Computed values

* Pt<sub>3</sub>Ni<sub>2</sub>Au [P4/mmm, no. 123], at 7.5 GPa: HSE06 (remark: doubtful) average volume per atom 14.0 Å³ per atom
* YIn<sub>2</sub>Al [P4/mmm, no. 123]: HSE06 Voigt–Reuss–Hill shear modulus 36.97 GPa, E<sub>VRH</sub> 93.03 GPa, elastic stiffness coefficient c<sub>11</sub> 118.2 GPa, elastic stiffness coefficient c<sub>12</sub> 36.89 GPa, elastic stiffness coefficient c<sub>13</sub> 39.58 GPa, elastic stiffness coefficient c<sub>33</sub> 108.7 GPa
* NaY2AgSe4 [P2/m], -3% uniaxial strain along [010]: HSE06 (remark: without LO-TO splitting) maximum zone-center phonon frequency (no LO-TO splitting) 226 cm⁻¹
* Sc<sub>2</sub>AlN<sub>3</sub> [Cmcm, no. 63]: r²SCAN theoretical density 4.203 g/cc, average nearest-neighbor distance 2.086 angstrom, a-axis lattice constant 4.424 angstrom, unit-cell edge length b 12.90 angstrom, cell parameter along the c axis 4.401 angstrom, ⟨d<sub>NN</sub>⟩ (Al site, 6-fold coordination) 2.150 angstrom
* Rb<sub>2</sub>LiIrI<sub>2</sub>Br<sub>4</sub> [C2/m, no. 12]: r²SCAN theoretical bandgap 1.93 eV
* ScInO [R-3m, no. 166]: PBEsol (remark: without LO-TO splitting) maximum zone-center phonon frequency (no LO-TO splitting) 496 cm⁻¹
* In2Ge2ScGaSe6 [C2]: PBEsol formation energy from the elements -0.58 eV/atom
* Cs<sub>2</sub>PtF<sub>4</sub>Cl<sub>2</sub> [I4/mmm, no. 139], -1% uniaxial strain parallel to [001]: MN12-SX theoretical E<sub>g</sub>^dir 3.805 eV